Computed values

| Compound | Space group | Method | E_f [eV/atom] | lab value |
|---|---|---|---|---|
| Sn₂K₂O₃ | No. 166 | r2SCAN | -1.52 | - |
| HfSrBaGeO₆ | No. 216 | HSE06 | -2.86 | - |
| CuHo₂Sb₄ | No. 137 | r²SCAN+rVV10 | -0.79 | - |
| AuKF₆ | No. 148 | r2SCAN | -1.70 | - |
| AgTlNa₂F₆ | No. 146 | r2SCAN | -2.24 | - |
| cubic GeTe | - | r²SCAN+D4 | -0.01 | GeTe (R3m): formation enthalpy = -7.8 kcal/mol (298 K) |
| WCa₂O₂N₂ | No. 74 | r2SCAN | -1.96 | - |
| AlZnRbP₂ | No. 119 | r2SCAN | -0.65 | - |
| LiMg2 | I4/mmm | r2SCAN | -0.06 | - |
| AgCs₂SbTe₄ | No. 121 | r²SCAN+rVV10 | -0.57 | - |
| Au₂Pd | No. 139 | r2SCAN | -0.09 | - |
| CuK₄O₂I | No. 65 | r2SCAN | -1.24 | - |
| Na4BaAs2Se | I4/mcm | r²SCAN+rVV10 | -0.86 | - |
| PtIrW | No. 62 | r2SCAN | -0.29 | - |
| Bi₂LaO₄I | No. 123 | r2SCAN | -2.05 | - |
| In₂SeS | No. 129 | r²SCAN+rVV10 | -0.64 | - |